DFT results

CoCl2(10-14) with a single CoCl2 unit added, reaction Co* + NH3(g) → Co(NH3)* at the added Co atom (originally bonded to 4 Cl), 1.49 nm² cell by r2SCAN+rVV10 (remark: not checked against measurements) -> reaction energy of the ligand's uptake -1.73 eV
orthorhombic MgZnO2 (Pmc2₁) doped with Ge at 3.12% of the Mg sites, i.e. 6.6×10²⁰ Ge per cm³, ordered alloy, periodic array of neutral dopants, at the undoped r2SCAN lattice, no spin-orbit coupling by TASK on r2SCAN geometries (remark: not checked against measurements) -> calculated mean energy of the second-lowest impurity band in the gap (above the valence band edge) 1.61 eV, calculated bottom of the second-lowest impurity band in the gap (above the valence band edge) 1.57 eV, calculated top of the second-lowest impurity band in the gap (above the valence band edge) 1.62 eV, filling of the second-lowest impurity band in the gap 100 %, share on Ge of the second-lowest impurity band in the gap 30 %, share on Ge's neighbors of the second-lowest impurity band in the gap 56 %
uncovered (111) face of CoSi2 with a terminal silicon–cobalt–silicon trilayer, Ti atom (bonded to 4 I, and to Co and 3 Si of the surface) of intact adsorbed TiI4, coverage 0.91 per nm² by r2SCAN ΔSCF on r2SCAN+rVV10 geometries (remark: its lab check passed, but had no case like this; partly dissociated, with a bond stretched by over 18%; its calibration, in a metal, may not carry over; at best metastable, as a reacted form is lower; less sure for a transition metal in a compound) -> core-level Ti 2p3/2 binding energy (from the Fermi level, calibrated to one measured line) 454.82 eV
near-interfacial In_i defect in an a-Al2O3/a-InGa3Zn2O8 stack, 3.8 Å into the amorphous InGa3Zn2O8 from interface 1, bonded to 5 O at charge +3 by DFT-HSE06 (remark: one site in one model; shallow levels aren't counted; includes a wider rearrangement of the stack; the defect moves or rebonds away from this site) -> stable charge across the gap of amorphous InGa3Zn2O8 3 e
pristine Mo(110), surface Mo atom (bonded to 10 Mo, and to O of the adsorbate; 0.1 Å above the adsorbate-free surface's top heavy atom; one of 2 alike) beside intact adsorbed SO2, coverage 0.89 per nm² by r2SCAN+rVV10 (remark: at best metastable, as a reacted form is lower) -> shortest bond length Mo-Mo 2.64 Å, longest bond length Mo-Mo 3.17 Å, bond length Mo-O (to the adsorbate) 2.11 Å
wurtzite aluminum nitride (P63mc, #186), defect pair of Ti replacing Al and Si replacing Al, charge -1, spin 3/2, about C1 symmetry, nucleus: Al with 4 N at 1.84 to 1.95 Å, 2.9 Å from the atom with the most spin by r2SCAN on HSE06 geometries -> quadrupole coupling eQVzz/h of ²⁷Al -6.10 MHz, net spin on the atom (in its Voronoi cell) 0.110 electrons
GdScO3 in its perovskite form, (110) film at 0% biaxial strain, space group P-1, pseudocubic axes a ≤ b by DFT (LDA) (remark: the same calculation in r2SCAN+rVV10 missed its lab check; r2SCAN+rVV10 missed a lab check of how strain shifts anatase's soft mode) -> soft-mode frequency along a 130 cm-1, soft-mode frequency along b 170 cm-1, soft-mode frequency along c 170 cm-1, soft-mode share of the ionic permittivity along a 0.60, soft-mode share of the ionic permittivity along b 0.27, soft-mode share of the ionic permittivity along c 0.26
normal spinel magnesium aluminate, Nb replacing Al by r2SCAN with HSE06 band edges (remark: such peaks were too low in GaN) -> emission peak if radiative (electron capture at charge +2) 2.53 eV
α-quartz SiO2 (P3221), C on O's site next to Ge on Si's site, in its lowest form at each charge by DFT-HSE06 (remark: the supercell may bias an open shell's anisotropy; not checked against measurements) -> slope of the formation energy with tensile biaxial strain in the (001) plane (charge -1, Fermi level at the valence band top) -51 meV/%, slope of the formation energy with tensile strain under uniaxial stress along [100] (charge -1, Fermi level at the valence band top, minimum over orientations) -42 meV/%, slope of the formation energy with tensile strain under uniaxial stress along [100] (charge -1, Fermi level at the valence band top, maximum over orientations) -15 meV/%
zinc-blende GaP (F-43m), Cr on Ga's site, charge -2, spin 5/2, about Td symmetry by r2SCAN on HSE06 geometries -> net spin on all the Cr atoms 4.09 electrons, net spin on all the Ga atoms 0.45 electrons, net spin on all the P atoms 0.46 electrons
F adsorbed on clean HfN(100), coverage 29.4 nm⁻², 0.81 nm² cell by rev-vdW-DF2//r2SCAN+rVV10 (remark: a rebuilt layer, which a real surface needn't reach; the slab may be too thin) -> work function 6.97 eV, change in work function from the unmodified surface 4.14 eV
amorphous In-Ga oxide (In:Ga = 1:2), In atom (bonded to 5 O; 2.19 Å from the defect) at an O vacancy holding one H (charge -1; as H on metal; the missing O was bonded to 3 In and 1 Ga; nearest metals Ga at 1.8 Å, In at 2.2 Å, In at 2.4 Å, In at 2.7 Å and Ga at 2.8 Å) by HSE06 on r2SCAN geometries (remark: such values missed their lab check, which had only other elements; a learned potential made the glass; metals trap two of the electrons, and in HSE06 such forms are almost never as stable as charge +1; includes a lasting rearrangement of the glass) -> quadrupole coupling C_Q of ¹¹⁵In 59 MHz
tetragonal niobium arsenide (I41md, #109), substrate-free layer, 0.69 nm thick, parallel to the (100) plane, 4 atomic layers, with 2.4 O atoms/nm² adsorbed in an ordered layer on the top face, 300 K, current along [001] by DFT-r2SCAN (remark: not checked against measurements; a slightly lower magnetic state may exist) -> ballistic conductance per width 1.30 G₀/nm, ballistic conductance per cross-sectional area 0.145 ×10¹⁵ S/m², ratio to the bulk's ballistic conductance per area 6.99, ratio to the bulk's conductivity (at the same constant relaxation time) 4.65
tetragonal Nb4N3 (I4/mmm, #139), vacancy-mediated Zn diffusion, on Nb's site, paired with a vacancy of Nb by RPBE on r2SCAN geometries (remark: the same calculation in r2SCAN missed its lab check) -> activation energy of diffusion at a fixed vacancy concentration 3.14 eV
H-saturated Ge(111) (one H bonded to each top Ge atom) after 9.6 H per nm² has been adsorbed, reaction H(g) → H(surface), 1.25 nm² cell by RPBE//r2SCAN+rVV10 (remark: r2SCAN+rVV10 missed its lab check on metals; a rebuilt layer, which a real surface needn't reach) -> mean reaction energy (from zero up to this coverage) -2.05 eV
amorphous form of InGaZnO4, O atom (bonded to 3 In and 1 Zn; 2.70 Å from the defect) at an O vacancy with one H 2.7 Å away (charge -1; as H on metal; the missing O was bonded to 1 In and 3 Zn; the metals nearest to the vacant site are In at 1.4 Å, Zn at 2.2 Å, Zn at 2.4 Å, Zn at 3.0 Å and In at 3.2 Å) by DFT-r2SCAN (remark: such values missed their lab check; a learned potential made the glass; metals trap two of the electrons, and in HSE06 such forms are almost never as stable as charge +1; includes a lasting rearrangement of the glass) -> quadrupole coupling C_Q of ¹⁷O 2.69 MHz, field-gradient asymmetry η 0.69
cubic yttrium oxide, defect pair of interstitial H and an O monovacancy, charge +1, atom: Y with 5 O at 2.19 to 2.30 Å and 1 H at 2.38 Å, 2.4 Å from the defect by r2SCAN ΔSCF (remark: such values missed their lab check, which had only other elements; the H fills the vacancy) -> core-level Y 3d binding-energy shift (relative to the same site in the perfect crystal) 0.43 eV, core-level Y 3d binding-energy shift (relative to the mean over Y's sites in the perfect crystal) 0.40 eV, initial-state part of the Y 3d shift (relative to the same site in the perfect crystal) 0.48 eV, final-state (screening) part of the Y 3d shift (relative to the same site in the perfect crystal) -0.05 eV
third intermediate in the aqueous cleavage of the Si-O bond of SiF3-OH by water (helped by H3PO4), 3 further explicit waters, etchant at 1 mol/L, associative path; at this point: adduct by ωB97M-V/SMD//B3LYP-D4 -> Si-O Wiberg bond order (bond to the leaving group) 0.45, intrinsic atomic orbital charge on the central Si 2.04 e, intrinsic atomic orbital charge on the leaving O -0.72 e
a single F adatom on bare wurtzite ZnO(10-10) by HSE06//r2SCAN+rVV10 (remark: the same calculation in r2SCAN+rVV10 missed its lab check on barriers; the program warned about an electronic state) -> hopping diffusion barrier in the easiest direction 0.391 eV, hopping diffusion barrier in the second easiest direction 1.260 eV
reaction cyclo[C(CH2)CHCCHCH]* → cyclo[C(CH2)CCCHCH]* + H* on Al-terminated D023-ZrAl3(110) by RPBE//rev-vdW-DF2 -> activation barrier from the adsorbed reactant 0.90 eV
sellaite (magnesium fluoride), Br replacing F by DFT-HSE06 (remark: the host's gap may be too narrow) -> transition level above valence band (+2/+1) 1.96 eV, transition level below conduction band (+2/+1) 7.51 eV, transition level above valence band (+1/0) 2.31 eV, transition level below conduction band (+1/0) 7.15 eV
tetragonal zirconium silicate (I41/amd, #141), defect pair of La replacing Zr and La replacing Zr, charge +2, spin 2, about C2 symmetry, nucleus: La with 8 O at 2.30 to 2.73 Å, part of the defect, 4.85 Å from the atom with the most spin, mean of 2 alike by DD-PBE0 on HSE06 geometries (remark: the defect's images may have set the spin's place) -> net spin on the atom (in its Voronoi cell) 0.009 electrons
hexagonal titanium (P63/mmc, #194), substrate-free layer, 0.45 nm thick, parallel to the (10-11) plane, 4 atomic layers, both faces Ti-terminated and cut 0.37 Å above the next layer, 300 K, current along [1-210] by DFT-r2SCAN (remark: not checked against measurements; magnetic here, unlike the bulk, perhaps spuriously; very sensitive to the Fermi level) -> ballistic conductance per width 0.300 G₀/nm, ballistic conductance per cross-sectional area 0.0521 ×10¹⁵ S/m², ratio to the bulk's ballistic conductance per area 0.0851, ratio to the bulk's conductivity (at the same constant relaxation time) 0.0590, share of the ballistic conductance in the better-conducting spin channel 50 %
chlorinated monoclinic HfO2(-111), with 2.3 terminal Cl and 6.9 bridging Cl per nm², recoil ejection of O from the surface, kick 50° from the outward normal at a random open azimuth to the O atom, which has 3 O-Hf bonds to the surface and lies 2.20 Å below the highest atom, 1.31 nm² cell at 0 K, one trajectory after a recoil of 14.02 eV by r2SCAN molecular dynamics (remark: may be off, as the trajectory didn't conserve energy well) -> magnetic moment within the O's atomic spheres (at 6.41 fs) 0.00 μB, magnetic moment within the O's atomic spheres (at 12.99 fs) 0.00 μB, magnetic moment within the O's atomic spheres (at 22.59 fs) 0.00 μB, magnetic moment within the O's atomic spheres (at 36 fs) 0.00 μB, magnetic moment within the O's atomic spheres (at 49.25 fs) 0.00 μB, magnetic moment within the O's atomic spheres (at 69.83 fs) 0.00 μB